Computed values

Formula	Case	Functional	Remark	Result
dissociation of adsorbed CH3N(CH3)CH2CHN(CH2)CH3 into adsorbed CH3N(CH3)CH2CN(CH2)CH3 and H on the Al/Co-terminated CoAl(110) surface	-	harmonic transition-state theory on optB88-vdW//rev-vdW-DF2	the same calculation in rev-vdW-DF2 missed its lab check on barriers	log10 k_fwd (s⁻¹) at 200 °C 7.3; log10 k_fwd (s⁻¹) at 300 °C 8.4; log10 k_fwd (s⁻¹) at 400 °C 9.1; lg(k_rev/s⁻¹) at 300 °C, site-normalised, unit coverages 5.2
Cl atom transfer from adsorbed SiCl4 to the Si-terminated (112) surface of tetragonal MoSi2, leaving SiCl3*	-	harmonic transition-state theory on RPBE//rev-vdW-DF2	the reactant is unbound in this method, so this means little	log10 k_fwd (s⁻¹) at 200 °C 0.7; log10 k_fwd (s⁻¹) at 300 °C 2.7; log10 k_fwd (s⁻¹) at 400 °C 4.2
CH3CNCH + O → CH2CNCH + OH reaction with all species adsorbed on Ir(111)	-	harmonic transition-state theory on r²SCAN+rVV10//rev-vdW-DF2	the same calculation in rev-vdW-DF2 missed its lab check on barriers	log10 of the forward rate constant in s⁻¹ at 200 °C, per site at unit coverages 1.8; log10 of the forward rate constant in s⁻¹ at 300 °C, per site at unit coverages 3.7; log10 of the forward rate constant in s⁻¹ at 400 °C, per site at unit coverages 5.1; lg(k_rev/s⁻¹) at 300 °C, site-normalised, unit coverages 5.4
reaction Ru(C2H5)Cp(CO)2* → Ru(cyclo[CCHCHCHCH])(C2H5)(CO)2* + H* on Ru(0001) precovered with 10.1 H per nm²	simulation cell of 1.59 nm² in the surface plane	harmonic transition-state theory on RPBE//rev-vdW-DF2	the search may have missed a lower arrangement of the layer; may be too fast, as any rise to the separated fragments isn't counted	log10 k_fwd (s⁻¹) at 200 °C 5.5; log10 k_fwd (s⁻¹) at 300 °C 6.7; log10 k_fwd (s⁻¹) at 400 °C 7.6; common logarithm of the reaction probability per surface collision from the gas phase at 300 °C, layer blocking not included -12.7
the reaction CHC* → CH* + C* on Al/Ni-terminated NiAl(110)	-	harmonic transition-state theory on rev-vdW-DF2	this method missed its lab check on barriers; the saddle has no imaginary mode on a rigid slab	log10 k_fwd (s⁻¹) at 200 °C -2.5; log10 k_fwd (s⁻¹) at 300 °C 0.2; log10 k_fwd (s⁻¹) at 400 °C 2.1; lg(k_rev/s⁻¹) at 300 °C, site-normalised, unit coverages 2.9
reaction CNH2(a) → CNH(a) + H(a) on PtSi(011), Si termination, b < a < c axis convention	-	harmonic transition-state theory on r²SCAN+rVV10//rev-vdW-DF2	the same calculation in rev-vdW-DF2 missed its lab check on barriers; the surface itself rearranges	log10 k_fwd (s⁻¹) at 200 °C 4.5; log10 k_fwd (s⁻¹) at 300 °C 6.1; log10 k_fwd (s⁻¹) at 400 °C 7.2
dissociation of adsorbed SiF3I into adsorbed SiF2I and adsorbed F on the Ru/Si-terminated (110) surface of CsCl-type RuSi	-	harmonic transition-state theory on r²SCAN+rVV10//rev-vdW-DF2	the same calculation in rev-vdW-DF2 missed its lab check on barriers; only an estimate, as no saddle converged	log10 k_fwd (s⁻¹) at 200 °C 0.6; log10 k_fwd (s⁻¹) at 300 °C 2.6; log10 k_fwd (s⁻¹) at 400 °C 4.0; lg(k_rev/s⁻¹) at 300 °C, site-normalised, unit coverages -3.4; log10 of the reactive sticking coefficient at 300 °C -8.7
HF decomposition (HF* → F* + H*) over O-modified Mo(110) with 10.7 O adatoms per nm²	simulation cell of 1.12 nm² in the surface plane	harmonic transition-state theory on r²SCAN+rVV10//rev-vdW-DF2	the same calculation in rev-vdW-DF2 missed its lab check on clean surfaces' barriers; the layer has a lower arrangement that the search missed	log10 k_fwd (s⁻¹) at 200 °C 6.4; log10 k_fwd (s⁻¹) at 300 °C 7.6; log10 k_fwd (s⁻¹) at 400 °C 8.4; common logarithm of the reaction probability per surface collision from the gas phase at 300 °C, layer blocking not included -3.3
SiN(CH3)2(ads) + H(ads) → HN(CH3)2(ads) + Si(ads) on Si-terminated CoSi2(111)	-	harmonic transition-state theory on RPBE//rev-vdW-DF2	-	log10 of the forward rate constant in s⁻¹ at 200 °C, per site at unit coverages -0.8; log10 of the forward rate constant in s⁻¹ at 300 °C, per site at unit coverages 1.7; log10 of the forward rate constant in s⁻¹ at 400 °C, per site at unit coverages 3.5; lg(k_rev/s⁻¹) at 300 °C, site-normalised, unit coverages 5.7
the reaction Ta(CH3)3Cl* → Ta(CH3)3* + Cl* on Si-terminated TaSi2(10-12)	-	harmonic transition-state theory on rev-vdW-DF2	this method missed its lab check on barriers	log10 k_fwd (s⁻¹) at 200 °C 8.1; log10 k_fwd (s⁻¹) at 300 °C 8.7; log10 k_fwd (s⁻¹) at 400 °C 9.1
CH3CH(CH3)NH2(a) → CH3C(CH3)NH2(a) + H(a) on the Rh(111) facet	-	harmonic transition-state theory on optB88-vdW//rev-vdW-DF2	the same calculation in rev-vdW-DF2 missed its lab check on barriers	log10 k_fwd (s⁻¹) at 200 °C 4.6; log10 k_fwd (s⁻¹) at 300 °C 6.0; log10 k_fwd (s⁻¹) at 400 °C 7.0; lg(k_rev/s⁻¹) at 300 °C, site-normalised, unit coverages 5.3; log10 of the reactive sticking coefficient at 300 °C 0.0
surface reaction NbF* + H* → Nb* + HF* on the Si-terminated NbSi2(10-12) surface	-	harmonic transition-state theory on RPBE//rev-vdW-DF2	only an estimate, as no saddle converged	log10 of the forward rate constant in s⁻¹ at 200 °C, per site at unit coverages -10.9; log10 of the forward rate constant in s⁻¹ at 300 °C, per site at unit coverages -6.4; log10 of the forward rate constant in s⁻¹ at 400 °C, per site at unit coverages -3.2